First-principles data

crystal & space group & system & expt. & method & remark & result \\
\hline
dihafnium nitride (Hf$_{2}$N) & No. 141 & keeping the Ti$_{2}$N lattice & - & r²SCAN & - & DOS within ~0.2 eV of E$_{F}$ 0.352 states/eV per atom \\
VNbHf$_{2}$N$_{4}$ & No. 2 & ordered P$\bar{1}$ structure with 80% unlike-atom pairs & - & mBEEF & doubtful: it includes the strain energy of another functional's geometry & formation enthalpy -1.48 eV atom⁻¹ \\
TaW3S4Se4 & Imm2 & - & - & HSE06+D3(BJ) & - & average volume per atom 18.2 Å^3/atom \\
GaZn$_{3}$Au$_{4}$Ba$_{2}$ & No. 115 & under biaxial strain of +4.5% in the (001) plane & - & r²SCAN & - & average volume per atom 23.6 Å^3/atom \\
anti-CdI2-type dititanium monoxide & No. 164 & +1% strain along the [0001] axis, no transverse cell relaxation & - & GFN1-xTB (tight binding) & - & DOS within ~0.2 eV of E$_{F}$ 2.415 states/eV per atom; ⟨v$_{F}$⟩ 0.768 10⁵ m/s; E$_{strained}$ − E$_{unstrained}$ 1.890 meV/atom; uniaxial normal stress (compression negative) 2.702 GPa \\
NaAgTlAlS4 & I-4 & on the lattice of CuAgTlAlS4 & - & HSE & - & electron band mass 0.31 m_0 \\
Cu$_{6}$PtCo & No. 187 & - & - & r2SCAN+rVV10 & - & net magnetic moment μ 0.22 Bohr magnetons per atom \\
IrAl2BiO8 & Cmmm & - & - & r²SCAN & - & DOS within ~0.4 eV of E$_{F}$ 0.125 states/eV per atom; spin polarization P close to the Fermi level 0.14 %; largest local spin magnetic moment μ$_{spin}$ 1.067 Bohr magnetons \\
diindium selenide (In$_{2}$Se) & No. 194 & - & - & WC & - & DOS within ~0.2 eV of E$_{F}$ 0.325 states/eV per atom \\
FeTeCl$_{7}$ & No. 1 & at 4 GPa & - & r2SCAN0 & - & largest local spin magnetic moment μ$_{spin}$ 4.051 Bohr magnetons \\
rutile-type zirconium(IV) oxide & - & - & ZrO2 (phase not stated): electronic permittivity = 4.8 (from refractive index squared), refractive index = 2.19, size of the birefringence = 0.07 & GGA-PBEsol & - & lowest optical phonon frequency at Γ (imaginary shown as negative) 114.6 cm^-1; average high-frequency dielectric constant 5.149; direction-averaged n(0) 2.269; refractive index difference n$_{e}$ − n$_{o}$ 0.140 \\
Cd$_{6}$NiMn & No. 139 & at 12 GPa & - & OFR2 & - & net magnetic moment μ 0.00 Bohr magnetons per atom \\